HgZnAg$_{2}$Pd$_{4}$ (P4/mmm) (1 + 1 superlattice) was studied in LDA (remark: doubtful: it includes the strain energy of another functional's geometry), where its enthalpy of formation equals -0.20 eV atom⁻¹.
Within PBEsol, Ti2GaN (P63/mmc) is found to have an enthalpy of formation of -1.36 eV atom⁻¹.
Within SevenNet-0 (machine-learned potential), ZrTaV2GeSi (P4mm) (1 + 1 superlattice) is found to have an enthalpy of formation of -0.62 eV atom⁻¹.
Pt$_{2}$B (P6$_{3}$/mmc) was studied in PBEsol, where its enthalpy of formation equals -0.20 eV atom⁻¹.